Computed values

Formula	Case	Functional	Remark	Result
the gas-phase reaction FeCp2 → FeCp + Cp	-	a collision-limit estimate on r²SCAN-D4//PBE0-D3(BJ)	not checked against measurements; a ground state's spin is unsure	log10 of the upper limit to the high-pressure-limit rate constant (s⁻¹) at 200 °C -26.2; log10 of the upper limit to the high-pressure-limit rate constant (s⁻¹) at 300 °C -17.7; log10 of the upper limit to the high-pressure-limit rate constant (s⁻¹) at 400 °C -11.7
gas-phase reaction BBr3(OMe2) → BBr3 + Me2O	-	a collision-limit estimate on PBE0-D3(BJ)	not checked against measurements; at the collision or kT/h limit	log10 of the upper limit to the high-pressure-limit rate constant (s⁻¹) at 300 °C 13.1
gas-phase reaction SiMe3(SMe) → SiMe3 + SMe	-	a collision-limit estimate on r²SCAN-D4//PBE0-D3(BJ)	not checked against measurements	log10 of the upper limit to the high-pressure-limit rate constant (s⁻¹) at 200 °C -20.6; log10 of the upper limit to the high-pressure-limit rate constant (s⁻¹) at 300 °C -13.7; log10 of the upper limit to the high-pressure-limit rate constant (s⁻¹) at 400 °C -9.0
gas-phase reaction B(vinyl)3 → B(vinyl)2 + vinyl	-	a collision-limit estimate on ωB97M-V//PBE0-D3(BJ)	not checked against measurements	log10 of the upper limit to the high-pressure-limit rate constant (s⁻¹) at 200 °C -29.8; log10 of the upper limit to the high-pressure-limit rate constant (s⁻¹) at 300 °C -21.0; log10 of the upper limit to the high-pressure-limit rate constant (s⁻¹) at 400 °C -14.9
gas-phase reaction [Zn(NH2)2]2 → 2 Zn(NH2)2	-	a collision-limit estimate on ωB97M(2)//PBE0-D3(BJ)	not checked against measurements	log10 of the upper limit to the high-pressure-limit rate constant (s⁻¹) at 200 °C 3.3; log10 of the upper limit to the high-pressure-limit rate constant (s⁻¹) at 300 °C 6.1; log10 of the upper limit to the high-pressure-limit rate constant (s⁻¹) at 400 °C 8.0
gas-phase reaction TiCl3(OtBu) → TiCl3 + OtBu	-	a collision-limit estimate on CCSD(T)//PBE0-D3(BJ)	not checked against measurements	log10 of the upper limit to the high-pressure-limit rate constant (s⁻¹) at 200 °C -28.4; log10 of the upper limit to the high-pressure-limit rate constant (s⁻¹) at 300 °C -20.2; log10 of the upper limit to the high-pressure-limit rate constant (s⁻¹) at 400 °C -14.3
gas-phase reaction SnH2F2 → SnHF2 + H	-	a collision-limit estimate on PBE0-D3(BJ)	not checked against measurements	log10 of the upper limit to the high-pressure-limit rate constant (s⁻¹) at 200 °C -15.3; log10 of the upper limit to the high-pressure-limit rate constant (s⁻¹) at 300 °C -9.6; log10 of the upper limit to the high-pressure-limit rate constant (s⁻¹) at 400 °C -5.7
gas-phase reaction TaCl4(NHMe) → TaCl4 + NHMe	-	a collision-limit estimate on ωB97M-V//PBE0-D3(BJ)	not checked against measurements	log10 of the upper limit to the high-pressure-limit rate constant (s⁻¹) at 200 °C -16.3; log10 of the upper limit to the high-pressure-limit rate constant (s⁻¹) at 300 °C -10.2; log10 of the upper limit to the high-pressure-limit rate constant (s⁻¹) at 400 °C -5.9
the gas-phase reaction Te(NCO)2 → Te(NCO) + NCO	-	a collision-limit estimate on r²SCAN-D4//PBE0-D3(BJ)	not checked against measurements	log10 of the upper limit to the high-pressure-limit rate constant (s⁻¹) at 200 °C -8.0; log10 of the upper limit to the high-pressure-limit rate constant (s⁻¹) at 300 °C -3.4; log10 of the upper limit to the high-pressure-limit rate constant (s⁻¹) at 400 °C -0.2
gas-phase reaction Fe(CO)5 → Fe(CO)4 + CO	-	a collision-limit estimate on r²SCAN-D4//PBE0-D3(BJ)	not checked against measurements; a ground state's spin is unsure	log10 of the upper limit to the high-pressure-limit rate constant (s⁻¹) at 200 °C -0.4; log10 of the upper limit to the high-pressure-limit rate constant (s⁻¹) at 300 °C 3.1; log10 of the upper limit to the high-pressure-limit rate constant (s⁻¹) at 400 °C 5.5
the gas-phase reaction MnF → Mn + F	-	a collision-limit estimate on CCSD(T)//PBE0-D3(BJ)	not checked against measurements	log10 of the upper limit to the high-pressure-limit rate constant (s⁻¹) at 200 °C -33.9; log10 of the upper limit to the high-pressure-limit rate constant (s⁻¹) at 300 °C -25.4; log10 of the upper limit to the high-pressure-limit rate constant (s⁻¹) at 400 °C -19.5
gas-phase reaction Al(iPr-amd)3 → Al(iPr-amd)2 + iPr-amd	iPr-amd: N,N'-diisopropylacetamidinato	a collision-limit estimate on PBE0-D3(BJ)	not checked against measurements	log10 of the upper limit to the high-pressure-limit rate constant (s⁻¹) at 200 °C -26.7; log10 of the upper limit to the high-pressure-limit rate constant (s⁻¹) at 300 °C -18.1; log10 of the upper limit to the high-pressure-limit rate constant (s⁻¹) at 400 °C -12.0
gas-phase reaction AlMe2(NSi2H6) → AlMe2 + NSi2H6	NSi2H6: disilylamido	a collision-limit estimate on PBE0-D3(BJ)	not checked against measurements	log10 of the upper limit to the high-pressure-limit rate constant (s⁻¹) at 200 °C -31.4; log10 of the upper limit to the high-pressure-limit rate constant (s⁻¹) at 300 °C -22.6; log10 of the upper limit to the high-pressure-limit rate constant (s⁻¹) at 400 °C -16.4
gas-phase reaction SbH2 → SbH + H	-	a collision-limit estimate on ωB97M(2)//PBE0-D3(BJ)	not checked against measurements	log10 of the upper limit to the high-pressure-limit rate constant (s⁻¹) at 200 °C -13.2; log10 of the upper limit to the high-pressure-limit rate constant (s⁻¹) at 300 °C -8.2; log10 of the upper limit to the high-pressure-limit rate constant (s⁻¹) at 400 °C -4.6
gas-phase reaction WO2(OEt)2 → WO2(OEt) + OEt	-	a collision-limit estimate on CCSD(T)//PBE0-D3(BJ)	not checked against measurements	log10 of the upper limit to the high-pressure-limit rate constant (s⁻¹) at 200 °C -29.7; log10 of the upper limit to the high-pressure-limit rate constant (s⁻¹) at 300 °C -21.0; log10 of the upper limit to the high-pressure-limit rate constant (s⁻¹) at 400 °C -14.9
the gas-phase reaction [AlCl2(SMe)]2 → 2 AlCl2(SMe)	-	a collision-limit estimate on ωB97M(2)//PBE0-D3(BJ)	not checked against measurements	log10 of the upper limit to the high-pressure-limit rate constant (s⁻¹) at 200 °C -2.4; log10 of the upper limit to the high-pressure-limit rate constant (s⁻¹) at 300 °C 1.4; log10 of the upper limit to the high-pressure-limit rate constant (s⁻¹) at 400 °C 4.1